crystal; space group; system; theory; remark; K_0 [GPa]; measured
wurtzite ZnSe; P6₃mc; -; DFT (PBE); -; 56; ZnSe (zincblende, F-43m): bulk modulus = 62.4 GPa
CuSnO₂; P4mm; -; PBE+D3(BJ); -; 40; -
B1 YSe; -; -; DFT (PBE); -; 79; bulk modulus = 82 GPa
LuGa2AlO6; R3; -; r2SCAN meta-GGA; -; 200; -
CoAg3; P-6m2; -; EAM (force field); -; 120; -
Pb4MgSe3Te2; R3m; -; GFN1-xTB (tight binding); -; 72; -
ZrHf₄N₅; Immm; -; PET-OMAD-S (machine-learned potential); -; 261; -
In₂AlN₃; Immm; same cell size and shape as Sc₂AlN₃; r2SCAN meta-GGA; -; 287; -
B2 IrAl; Pm-3m; -; SevenNet-0 (machine-learned potential); -; 237; -
MnTa2NbO8; Imm2; -; PET-OMat-S (machine-learned potential); not the ground state; 189; -
Mg2CdZnSe4; P3m1; -; PET-OMAD-S+D3(BJ) (machine-learned potential); -; 55; -
Bi₄O₄SeTe; C2/m; -; MACE-MPA-0 (machine-learned potential); -; 86; -
Ni₃Pd; Pmmn; -; MEAM (force field); -; 187; -
CsCl-type MgAu; -; -; DFT (PBE); -; 83; -
HfZr₂Si₃C₆; P31m; -; MACE-MPA-0 (machine-learned potential); -; 162; -
FeMn₂PtNi₄; P4mm; -; MACE-MPA-0 (machine-learned potential); -; 151; -
trigonal Se; P3₁21; -; DFT (PBE); -; 10; bulk modulus = 8.3 GPa (298 K)
Ga₂BAs₃; P3m1; -; CHGNet 0.3.0 (machine-learned potential); -; 79; -
MgTe; Fm-3m; -; PET-MAD-S 1.6 (machine-learned potential); -; 45; -
Ba₂PbSnO₆; P4/mmm; -; DFT (PBE); -; 108; -
SrTiO₃; P4mm; -; PBEsol+U; doubtful; 183; SrTiO3 (perovskite, cubic, Pm-3m): bulk modulus = 172.03 GPa (298 K, isothermal, from single-crystal elastic constants, ultrasonic pulse)
HfTi₂Mo₃N₆; P3m1; -; PET-OMAD-S (machine-learned potential); -; 301; -
CoCu; P6̄m2; -; PET-OMat-S (machine-learned potential); -; 171; -
MoW₃S₆Se₂; Cm; -; PET-OMAD-S+D3(BJ) (machine-learned potential); -; 80; -